Computed values

PBEsol gives a free-standing 2D crystal of BiSbSe$_{3}$ a unit cell dimension a of 4.052 Å, a lattice parameter b of 7.024 Å, an average nearest-neighbor distance of 2.844 Å, a distance between the outermost atomic planes of 6.916 Å and an average bond length from Se to its 3 closest atoms of 2.868 Å. PBE gives Nb substituting for Hf in HfGeO4 [I41/a] (1 in 4) a unit cell dimension a of 4.892 Å, a cell length c of 10.50 Å, an average of the 8 shortest interatomic distances from the doping site of 2.184 Å and an atomic volume change ΔΩ/Ω$_{0}$ of -0.721 %.